the aqueous cleavage of the Si-Ge bond of SiH2(OH)-GeH3 (a cluster model of SiGe) by F⁻, 3 further explicit waters, etchant at 1 mol/L, associative path | LC-ωPBE-D3(BJ)/SMD//B3LYP-D4 (remark: this method missed its lab check; no saddle was found, so a constrained structure stands in for it) | relative Gibbs energy of TS1 (Si-F formation, 25 °C, separated reactants taken as zero): 41.6 kJ mol⁻¹
amorphous indium gallium zinc oxide with an atomic ratio of In:Ga:Zn = 3:1:1, In atom (neighbours O at 2.14, 2.16, 2.20, 2.21, 2.26 and 2.27 Å; nearest metal In at 3.04 Å; 3.78 Å from the defect) at an O vacancy holding one H (charge 0; as H on metal; the missing O was bonded to 3 In; nearest metals In at 2.0 Å, In at 2.1 Å, In at 2.1 Å, Ga at 3.5 Å and In at 3.8 Å) | HSE06 on r2SCAN geometries (remark: a learned potential made the glass; it may ionize in a larger cell; this form is never the stable one in HSE06) | local s spin magnetization inside the PAW sphere: 0.004 electrons | p-orbital spin population in the atom's PAW sphere: 0.001 electrons | nd↑ − nd↓ in the atom's PAW sphere: 0.001 electrons
reaction HfCp2(NH)Cl* → Hf(HCl)Cp2N* on Hf/N-terminated HfN(100) | harmonic transition-state theory on RPBE//rev-vdW-DF2 (remark: the barrier may be far too high, as the path may not begin at the reactant's lowest pose; the path's real top is probably higher; probably too high; only an estimate, as no saddle converged; a reactant or product has no intact minimum) | log10(kf/s⁻¹) at 200 °C: -14.6 | log10(kf/s⁻¹) at 300 °C: -9.3 | log10(kf/s⁻¹) at 400 °C: -5.6
a shorted capacitor of monoclinic (P21/c) HfO2 (001) between O-ended RuO2(100) electrodes, 8 cation planes thick, clamped to the polar phase's lattice, twofold axis a along the polar phase's long axis, rutile RuO2 strained to fit the film, single domain | LDA on r2SCAN+rVV10 geometries (remark: the same calculation in HSE06 missed its lab check; an electrode reconstructed; an interface reacted) | (φn,top + φn,bottom)/2: 2.52 eV | EF − E_VBM (mean of both interfaces): 1.45 eV
cubic gallium arsenide, H–N complex (Hᵢ–N_{As}), net magnetization 1 μB (q = 0), 0 μB (q = -1), metastable geometry for q = 0 | r2SCAN (remark: one vibration describes it poorly; from an extrapolated curve; such values missed their lab check) | Huang–Rhys factor S for relaxation in charge state 0 from the geometry of charge state -1: 49
the reaction CH3CH2I* → CH3CHI* + H* on Rh(111) precovered with 1.9 acac per nm², 1.57 nm² cell, acac: acetylacetonate | rev-vdW-DF2 (remark: this method missed its lab check on clean surfaces' barriers; the clean surface's cell may differ in width; the clean surface's value is doubtful) | change in apparent activation energy relative to the clean surface, both measured from the gas phase: 0.59 eV
reaction Si2H6* → 2 SiH3* on Ni/Si-terminated NiSi(010) (axes b < a < c) | rev-vdW-DF2 (remark: not checked against measurements; an adsorbate has partly split; a pose with a barely broken bond is lower) | energy change of the surface reaction, each species adsorbed on its own: -0.31 eV
α-cristobalite SiO₂(101) surface with 4.9 single silanol groups per nm², loss peak (mostly the O-H stretch of hydrogen-bonded OH bonded to Si; the lower in wavenumber of 2 such) in the infrared difference spectrum (after less before, reacting groups only, field normal to the surface, 20 cm-1 line width) of the step In-O-H* + HfCl4 → In-O-HfCl3* + HCl (earlier: InMe3 binds at O-H and loses Me as CH4, then H2O replaces the grafted group's Me with OH, releasing CH4 (twice)), supercell cross-section 1.6 nm² | r2SCAN+rVV10 (remark: such values missed their lab check in r2SCAN+rVV10; the product may have lower forms) | harmonic frequency: 3330 cm^-1
luzonite Ga3AlAs4 (space group P-43m), Ta on Ga's site, an ordered alloy | HSE06 (remark: spin-orbit coupling matters here, and is left out; less sure for a partly filled d or f shell; a charge may not be stable) | (+2/+1) CTL above the VBM: 0.19 eV | (+2/+1) CTL below the CBM: 1.48 eV
wurtzite aluminum nitride, Li–Ga complex (Li_{Al}–Ga_{Al}), charge -1, spin 1/2, about Cs symmetry, nucleus: N with 4 Al at 1.89 to 1.91 Å, 2.88 Å from the atom with the most spin, mean of 2 alike | HSE06 | p-orbital spin population in the atom's PAW sphere: 0.031 electrons
C (space group Fd-3m), Cr on C's site, net spin 2 μB at charge 0 and 1 μB at charge -1 | DD-r2SCAN (remark: such values missed their lab check) | Franck–Condon relaxation energy in charge state 0 after a vertical transition from charge state -1: 0.03 eV | Huang–Rhys factor S for relaxation in charge state 0 from the geometry of charge state -1: 0.34 | effective phonon energy at charge 0, 0/-1 configuration coordinate: 89 meV | Franck–Condon relaxation energy in charge state -1 after a vertical transition from charge state 0: 0.03 eV | Huang–Rhys factor S for relaxation in charge state -1 from the geometry of charge state 0: 0.34 | effective phonon energy at charge -1, 0/-1 configuration coordinate: 89 meV
the fourth transition state in the aqueous cleavage of the Hf-O bond of Hf(OH)3-OHf(OH)3 (a cluster model of HfO2) by H3PO4, 2 further explicit waters, etchant at 1 mol/L, a path on which the metal first binds the new group; at this point: Hf-O forms | B3LYP-D4/C-PCM | distance between the central Hf and the leaving O: 2.140 Å | magnitude of the unstable-mode frequency: 87 cm^-1 | forming Hf–O bond distance: 3.064 Å | ∠(forming bond, bond to LG): 78 degrees
Ni(tmeda)Cl₂* + Al(CH₃)₂* → Ni(tmeda)Cl* + Al(CH₃)₂Cl* on the Al-terminated NiAl(100) surface, tmeda: tetramethylethylenediamine | harmonic transition-state theory on rev-vdW-DF2 (remark: this method missed its lab check on barriers; the barrier may be far too high, as the path may not begin at the reactant's lowest pose; only an estimate, as no saddle converged) | log10 of the site-normalized forward rate constant in s⁻¹ at unit coverages, 200 °C: 3.6 | log10 of the site-normalized forward rate constant in s⁻¹ at unit coverages, 300 °C: 5.3 | log10 of the site-normalized forward rate constant in s⁻¹ at unit coverages, 400 °C: 6.5 | log10 kb (s⁻¹ per site, unit coverages) at 300 °C: 4.5
gaseous ZnEtI, name: ethyliodozinc | binary-encounter-Bethe (BEB) theory on G0W0 levels//ωB97X-D3(BJ) (remark: not checked against measurements) | total electron impact ionisation cross-section at 10 eV: 0.142 Å² | total electron impact ionisation cross-section at 12 eV: 1.29 Å² | total electron impact ionisation cross-section at 15 eV: 3.38 Å² | total electron impact ionisation cross-section at 20 eV: 6.69 Å² | total electron impact ionisation cross-section at 30 eV: 11.1 Å² | total electron impact ionisation cross-section at 50 eV: 14.1 Å²
wurtzite gallium nitride, F–Be complex (F_{N}–Be_{Ga}), total spin moment of 1 μB in the 0 charge state and 0 μB in the -1 charge state | DD-r2SCAN (remark: one charge is never the lowest (negative U); such values missed their lab check) | vertical photoionisation energy for electron release from charge state -1: 1.91 eV | Eem for hole capture at q = -1 (vertical, if radiative): 1.78 eV
reaction Ni(CH2CHCH2)(Cp)* → Ni(CH2CCH2)(Cp)* + H* on Si-terminated NiSi2(111) precovered with 2.6 N(CH3)2 per nm², cell cross-section 1.15 nm^2 | rev-vdW-DF2 (remark: this method missed its lab check on clean surfaces' barriers) | intrinsic activation energy of the surface step, from the adsorbed reactant: 1.68 eV | ETS relative to the gas-phase reactant: 0.41 eV